DFT results

Q: What does PET-OMat-S (machine-learned potential) give for CsBiS2 (space group No. 160)?
A: The formation energy from the elements is -0.75 eV/atom.

Q: What does GW (G0W0 from HSE06) give for C14H12N2S4 (space group P-1) (at 2 GPa)?
A: The theoretical lowest direct band-gap energy E_dir is 2.582 eV.

Q: What does HSE06 hybrid DFT give for UAu2Sn (space group No. 166)?
A: The magnetic moment per atom is 0.00 Bohr magnetons per atom.

Task: estimate the TASK result for a sheet of InSiTe3.
Answer: valence band maximum below the vacuum level 5.50 eV